Simulation summary

| Crystal | System | Functional | Remark | Result |
|---|---|---|---|---|
| a-InGaZnO (In:Ga:Zn = 1:3:2) | O atom (bonded to 1 In, 1 Ga and 1 Zn at 1.85 to 2.17 Å), defect-free, quenched sample 1 | HSE06 on r2SCAN geometries | such values missed their lab check; a learned potential made the glass | ¹⁷O quadrupole coupling C_Q (eQV_zz/h) 6.30 MHz |
| a-InGaZnO (In:Ga:Zn = 2:1:2) | O atom (bonded to 1 In and 3 Zn at 1.91 to 2.22 Å), defect-free, quenched sample 1 | LAK on r2SCAN geometries | such values missed their lab check; a learned potential made the glass | ¹⁷O quadrupole coupling C_Q (eQV_zz/h) 1.61 MHz |
| a-InGaZnO₄ obtained at a quenching rate of 270 K ps⁻¹ | O atom (bonded to 1 Ga and 2 Zn at 1.80 to 1.93 Å), defect-free, quenched sample 7 | r2SCAN | such values missed their lab check; a learned potential made the glass | ¹⁷O quadrupole coupling C_Q (eQV_zz/h) 5.57 MHz; η (EFG) 0.38 |
| amorphous In-Ga oxide (In:Ga = 1:5) | O atom (bonded to 1 In and 2 Ga; 2.78 Å from the defect) at interstitial H (charge +1; as a hydroxyl; nearest metals In at 2.4 Å, Ga at 2.5 Å, In at 2.6 Å, Ga at 3.0 Å and Ga at 3.4 Å) | r2SCAN | such values missed their lab check; a learned potential made the glass | ¹⁷O quadrupole coupling C_Q (eQV_zz/h) 4.62 MHz; η (EFG) 0.73 |
| a-InGaZnO (In:Ga:Zn = 3:1:2) | O atom (bonded to 1 In, 1 Ga and 1 Zn; 3.78 Å from the defect) at an O vacancy (charge +2; the missing O was bonded to 1 In and 3 Zn; nearest metals Zn at 2.2 Å, In at 2.3 Å, Zn at 2.5 Å, Zn at 2.5 Å and Zn at 3.4 Å) | HSE06 on r2SCAN geometries | such values missed their lab check; a learned potential made the glass | ¹⁷O quadrupole coupling C_Q (eQV_zz/h) 4.80 MHz |
| amorphous oxide of Ga and Zn in the atomic ratio 1:2 | O atom (bonded to 2 Ga and 1 Zn at 1.89 to 1.92 Å), defect-free, quenched sample 1 | HSE06 on r2SCAN geometries | such values missed their lab check; a learned potential made the glass | ¹⁷O quadrupole coupling C_Q (eQV_zz/h) -3.38 MHz |
| amorphous In-Zn oxide (In:Zn = 5:1) | O atom (bonded to 4 In; 3.02 Å from the defect) at interstitial H (charge -1; as H on metal; nearest metals In at 2.0 Å, In at 2.0 Å, In at 2.7 Å, In at 3.1 Å and In at 3.2 Å) | r2SCAN | such values missed their lab check; a learned potential made the glass; usually not the lowest form at this charge; includes a lasting rearrangement of the glass | ¹⁷O quadrupole coupling C_Q (eQV_zz/h) 1.86 MHz; η (EFG) 0.37 |
| am-Ga₂O₃ | O atom (bonded to 3 Ga at 1.84 to 2.06 Å), defect-free, quenched sample 3 | r2SCAN with semicore states | such values missed their lab check; a learned potential made the glass | ¹⁷O quadrupole coupling C_Q (eQV_zz/h) 5.81 MHz |